Simulation summary

scalar-relativistic PBE0 predicts that an isolated neutral Sn–Tl atom pair (classical trajectories on the repulsive branch of the lowest potential curve found, at the stated c.m. energy) (remark: not checked against measurements) has a momentum transfer cross-section σmt at a collision energy of 100 eV of 5.87 Å², a momentum transfer cross-section σmt at a collision energy of 300 eV of 3.90 Å², a momentum transfer cross-section σmt at a collision energy of 1000 eV of 2.26 Å² and a momentum transfer cross-section σmt at a collision energy of 3000 eV of 1.27 Å².
rev-vdW-DF2//r²SCAN+rVV10 predicts that MoCl5 adsorbed on a full inhibitor layer of benzotriazole (bound by benzotriazole + OH* → C6H4N3* + H2O; 2.1 per nm²) on amorphous SiO2 with 4.1×10¹⁴ OH/cm² (1.45 nm² surface unit cell) (remark: not checked against measurements; one patch of a glass that a learned potential made; the slab has a lower form) has a molecular E_ads, negative for exothermic adsorption of -0.78 eV.
transition-state theory on r²SCAN+rVV10 gives the reaction H* + H* → H2(g) (recombinative desorption) at two top atoms that surface each other across a trough (Si-H and Si-H) on hydrogen-terminated Si(110) surface (surface cell area 1.25 nm²) (remark: this method missed its lab check on barriers) a common logarithm of the reaction rate constant over the barrier (s⁻¹) at T = 400 °C of -3.0, a common logarithm of the reaction rate constant over the barrier (s⁻¹) at T = 600 °C of 1.1, a common logarithm of the reaction rate constant over the barrier (s⁻¹) at T = 800 °C of 3.6 and a common logarithm of the reaction rate constant over the barrier (s⁻¹) at T = 1000 °C of 5.4.
LAK + Boltzmann transport with a constant mean free path gives Hf2Ni2Sn in P4/mbm (r2SCAN structure) (remark: not checked against measurements) a [ρ(B) − ρ(0)]/ρ(0) (orbital, B ⊥ J, mean of three axes, Bλ = 100 T nm) of 1.3 %, a [ρ(B) − ρ(0)]/ρ(0) (orbital, B ⊥ J, mean of three axes, Bλ = 1000 T nm) of 34 %, a longitudinal orbital magnetoresistance Δρ/ρ at Bℓ = 100 T nm, averaged over three axes of 0.97 % and a longitudinal orbital magnetoresistance Δρ/ρ at Bℓ = 1000 T nm, averaged over three axes of 20 %.
r²SCAN ΔSCF predicts that a V_O center in monoclinic hafnium dioxide in P21/c (charge +2, on the O site with 3 Hf at 2.04 to 2.14 Å, atom: O with 4 Hf at 2.08 to 2.40 Å, 2.1 Å from the defect) (remark: such values missed their lab check) has an oxygen 1s core-electron binding energy minus its value at the same site in the defect-free lattice of 0.88 eV, an O 1s core-level binding energy shift relative to the average over O sites in the perfect crystal of 1.13 eV, an O 1s BE shift due to initial-state effects, relative to the same lattice site in the pristine bulk of 0.94 eV and a final-state contribution to the O 1s core-level shift relative to the same site in the perfect crystal of -0.06 eV.
r2SCAN predicts that an In atom (bonded to 4 O; to 5 O without the defect; 2.15 Å from the defect) at an O vacancy holding one H (charge +1; as H on metal; the missing O was bonded to 2 In and 2 Ga; nearest metals In at 2.2 Å, Ga at 2.4 Å, Ga at 2.4 Å, In at 2.8 Å and Ga at 3.4 Å) in amorphous InGaO_x (In/Ga = 1/1) (remark: not checked against measurements; a learned potential made the glass; without the cell's charged background, about 0.2 eV higher per unit of positive charge; with the core hole its sign may differ) has an initial-state contribution to the In 1s binding energy shift from the average over In atoms in the defect-free film of 0.54 eV and an In 1s BE shift (initial state only, same atom, defective minus pristine) of -0.10 eV.
LDA predicts that anatase-structured TiO2 (pseudomorphic (112) layer, equibiaxial strain +1%, crystal symmetry C2/c) (remark: not checked against measurements) has a strain energy E_strain relative to the zero-stress cell of 4.9 meV per formula unit and a mean in-plane stress σ∥ (tension positive) of 2.3 GPa.
PBEsol ΔSCF on r²SCAN geometries gives a Ga_As center in ZB gallium monoarsenide (charge -2, atom: As with 4 Ga at 2.43 to 2.49 Å, 4.0 Å from the defect) (remark: such values missed their lab check; one k-point can split like atoms by about 0.3 eV) an As 3d core-electron binding energy shift (ΔCEBE) relative to the pristine lattice of -0.52 eV.
DD-PBE0 on HSE06 geometries predicts that the V_N–V_Ga complex in wurtzite gallium mononitride in P63mc (charge -1, spin 1/2, about C1 symmetry, nucleus: Ga with 4 N at 1.92 to 1.96 Å, 1.92 Å from the atom with the most spin, the lower in isotropic coupling's size of 2 such) has a CQ(⁶⁹Ga) of 13.8 MHz and a site spin magnetisation (Voronoi-cell integration) of -0.005 electrons.
PBEsol on HSE06 geometries predicts that an Ir_Ga center in indium gallium zinc oxide in P2/m (Ga and Zn ordered in rows, charge +3, spin 1/2, about Cs symmetry, nucleus: Zn with 4 O at 1.92 to 2.22 Å, 3.46 Å from the atom with the most spin, mean of 2 alike) has an eQV_zz/h (⁶⁷Zn) of 36.7 MHz and a site spin magnetisation (Voronoi-cell integration) of 0.000 electrons.
harmonic transition-state theory on optB88-vdW//rev-vdW-DF2 gives BHN(C(CH3)(NCH3))(CH3)* → BN(C(CH3)(NCH3))(CH3)* + H* on the Co(0001) surface (remark: the same calculation in rev-vdW-DF2 missed its lab check on barriers) a log10 kb (s⁻¹ per site, unit coverages) at 300 °C of 8.1.
r²SCAN+rVV10//rev-vdW-DF2 gives the surface step [Al(C2H5)2(acac)]_ads → [Al(C2H5)2]_ads + [acac]_ads on the Al/Co-terminated (110) facet of CoAl (acac: acetylacetonate) (remark: the same calculation in rev-vdW-DF2 missed its lab check; the program warned about an electronic state; DFT didn't follow the whole path; the slab's lower magnetic state isn't used) an intrinsic activation energy of the surface step, from the adsorbed reactant of 0.86 eV and an ETS relative to the gas-phase reactant of -1.33 eV.
B2GP-PLYP-D3(BJ)//ωB97X-D3(BJ) gives the reaction VO(NH2)2(g) + e⁻ → V(NH2)2(g) + O⁻(g) (remark: not checked against measurements) a 0 K thermochemical threshold energy of 5.62 eV.
ωB97X-D3(BJ) gives the transition state of the gas-phase protolysis Pt(MeCp)(CH3)3 + HCOOH → Pt(HCOO)(MeCp)(CH3)2 + CH4 (singlet path, step 2 of 2) a Pt-C internuclear distance for the bond broken in going from reactants to products of 2.54 Å, a Mayer bond order of the Pt–C bond broken in the reaction of 0.34, a H-O internuclear distance for the bond broken in going from reactants to products of 2.06 Å, a Mayer bond order of the H–O bond broken in the reaction of 0.08, a distance between the Pt and O atoms that become bonded in the reaction of 3.01 Å and a Mayer bond order of the Pt–O bond formed in the reaction of 0.14.
r²SCAN on HSE06 geometries gives C on Al's site next to interstitial H in alpha-Al2O3 in R-3c (charge +1, spin 1/2, about C1 symmetry, nucleus: O with 1 C at 1.38 Å and 3 Al at 1.97 to 2.17 Å, 1.38 Å from the atom with the most spin) (remark: this charge is never the stable one; in a test radical the isotropic part was over 25% off the all-electron value) an isotropic part of the ¹⁷O hyperfine tensor of -22.6 MHz and a ¹⁷O anisotropic HFCC A_aniso (A∥ = A_iso + 2A_aniso) of -14.4 MHz.
r²SCAN+rVV10 gives the polar Pca2₁ phase of HfO2 with 6.25 cat.% Si (no applied stress, one SQS realization with cell contents Hf30Si2O64) (remark: not checked against measurements; uncertain, as one strain is very soft) a Hill bulk modulus, BH of 196 GPa and a modulus of rigidity (Hill average) of 93 GPa.
PBE0-D3(BJ) gives gaseous SnH2(NH2Me) a molecular dipole moment of 4.68 D, a HOMO energy, E_HOMO of -5.57 eV, a calculated HOMO-LUMO separation of 4.57 eV, a zero-point vibrational energy of 207.4 kJ mol⁻¹, a standard entropy S° at 298 K of 333 J/(mol K) and a wavenumber of the strongest IR-active mode in the harmonic approximation of 1674 cm-1.
B3LYP-D4/C-PCM predicts that the first transition state in the aqueous cleavage of the Si-Si bond of Si(OH)-Si across the dimer of a nine-atom cage cut from Si(100) and capped with H (a cluster model of silicon) by HF (3 further explicit waters, etchant at 1 mol/L, associative path; at this point: Si-F forms and 2 H transfers) has a length of the Si–Si bond to the leaving group of 2.383 Å, an imaginary frequency magnitude of 489 cm-1, an interatomic distance r(Si-F) for the developing bond of 1.994 Å and a ∠(incoming group···central atom–leaving group) of 84 deg.
LDA gives tetragonal (P42/nmc) ZrO2 with Ta on 12.5% of the cation sites and N on 6.25% of the anion sites (stress-free, one quasi-random Zr28Ta4O60N4 cell) (remark: not checked against measurements) an average ion-clamped dielectric constant ε∞ of 5.90.
one-shot HSE06 on r²SCAN+rVV10 orbitals and geometries predicts that a free-standing (001) slab of polar orthorhombic (Pca21) Hf0.5Zr0.5O2 with 3 cation layers (polar axis along c, alternating Hf and Zr planes, clean surfaces) (remark: not checked against measurements; includes the effect of the field from its faces' net charge; it may have no barrier to the lower form; only metastable) has a surface excess energy per unit area relative to the parent crystal, averaged over both sides of 2.159 J/m^2 and a ΔE vs. bulk monoclinic (P21/c) of 1254.4 meV per cation.
rev-vdW-DF2//r²SCAN+rVV10 gives the reaction N2H4 → NHNH2* + H* (dissociative adsorption) on bare Ru(0001) (1.01 nm² cell) (remark: not checked against measurements) an E_ads of the unreacted molecule (negative = bound) of -1.72 eV and an energy of the product relative to the separated reactants of -2.45 eV.
LAK on r²SCAN geometries predicts that a Zn atom (neighbours O at 1.86, 1.98, 2.03 and 2.08 Å; nearest metal Ga at 2.67 Å; 4.87 Å from the defect) at an O vacancy holding one H (charge 0; as H on metal; the missing O was bonded to 3 Ga; nearest metals Ga at 1.6 Å, Ga at 1.8 Å, Ga at 2.0 Å, Ga at 3.5 Å and Ga at 3.5 Å) in amorphous GaZnO_x (Ga/Zn = 5/1) (remark: a learned potential made the glass; the structure isn't a minimum in HSE06; this form is never the stable one in HSE06) has a spin-up minus spin-down s-electron count in the atomic PAW sphere of 0.003 electrons, a p-orbital spin population in the atom's PAW sphere of 0.003 electrons and a spin-up minus spin-down d occupation in the atom's PAW sphere of 0.002 electrons.
r²SCAN+rVV10 gives a shorted thin-film capacitor of wurtzite-structured AlN(0001) with C-terminated TiC(111) as top and bottom electrodes (abrupt monodomain MFM stack, film of 8 cation layers, rs-TiC strained to its lattice, layers numbered from tail to head of P) (remark: not checked against measurements) a layer-projected DOS at the Fermi energy, cation layer 7 of 0.0011 per eV per cation and a layer-projected DOS at the Fermi energy, cation layer 8 of 0.014 per eV per cation.
LAK on r²SCAN geometries predicts that a Zn atom (bonded to 4 O; 3.66 Å from the defect) at an O vacancy (charge +2; the missing O was bonded to 3 In and 1 Zn; nearest metals Zn at 1.9 Å, In at 1.9 Å, In at 2.6 Å, In at 2.9 Å and In at 3.0 Å) in non-crystalline In–Ga–Zn oxide with [In]:[Ga]:[Zn] = 3:1:2 (remark: such values missed their lab check; a learned potential made the glass) has a ⁶⁷Zn quadrupolar coupling constant C_Q of -26.3 MHz.
ωB97X-D3(BJ) predicts that gaseous SnMeCl2⁻ (singlet, anion of: dichloro(methyl)tin) has a Sn Hirshfeld charge of 0.09 e, a Hirshfeld charge of the methyl ligand of -0.28 e and a Hirshfeld (stockholder) charge of each Cl atom of -0.41 e.
LAK on r²SCAN geometries predicts that an O atom (bonded to 3 In at 2.05 to 2.07 Å) in non-crystalline In–Ga–Zn oxide with [In]:[Ga]:[Zn] = 4:1:1 (undefected host, quenched structure no. 4) (remark: such values missed their lab check; a learned potential made the glass) has a nuclear quadrupole coupling constant C_Q of ¹⁷O of 5.59 MHz.
r²SCAN on r²SCAN+rVV10 geometries gives a free-standing cubic (P-43m) ZrO2(111) slab with 5 cation layers (2 O replaced by NH on each surface per 45 Å² cell) (remark: not checked against measurements; the film left that phase as it relaxed, and what it became depends on the search; sensitive to the arrangement of H) a magnitude of the vacuum-level step across the film of 0.00 eV.
scalar-relativistic LDA predicts that an isolated pair of neutral In and Sb atoms (lowest electronic state found, head-on collision, by centre-of-mass energy) (remark: not checked against measurements) has an apsis of the collision at 1000 eV of 0.726 Å and an apsis of the collision at 3000 eV of 0.525 Å.
ωB97X-D3(BJ) gives gaseous EtOH (name: ethanol) a zero point energy (ZPE) of 2.192 eV.
r2SCAN predicts that a Ga atom (neighbours O at 1.88, 1.88, 1.93 and 1.97 Å; H at 1.69 Å; nearest metal Ga at 2.79 Å; 1.69 Å from the defect) at interstitial H (charge -1; as H on metal; nearest metals Ga at 1.7 Å, Ga at 1.8 Å, Ga at 2.3 Å, Ga at 2.8 Å and In at 3.3 Å) in amorphous InGaO_x (In/Ga = 1/5) (remark: such values missed their lab check; a learned potential made the glass; usually not the lowest form at this charge) has a C_Q (e²qQ/h) of ⁷¹Ga of 16.5 MHz and an electric field gradient asymmetry parameter of 0.30.
r²SCAN+rVV10 gives a surface Zn atom (bonded to 3 O, and to N of the adsorbate; 1.1 Å below the adsorbate-free surface's top heavy atom) beside the adsorbed product of the step OH* + aniline → NHPh* + H2O on hydroxylated wurtzite ZnO(0001), with 5.6 bridging OH per nm² (coverage 0.92 per nm²) (remark: the slab has an unscreened polarization field; the product may have lower forms) a smallest bond length d(Zn–O) of 2.01 Å, a maximum bond distance r_max(Zn–O) of 2.04 Å and a r(Zn_surf–N_ads) of 1.95 Å.
r²SCAN+rVV10 gives the reaction NH3(g) → NH2* + H* (dissociative adsorption) at neighbouring atoms of two dimers in one row (bare Ge and bare Ge) on clean (001) surface of silicon with 2×1 periodicity (surface cell area 2.36 nm²) (remark: not checked against measurements; the adsorbed state is at another site) an E_ads of the unreacted molecule (negative = bound) of -1.68 eV.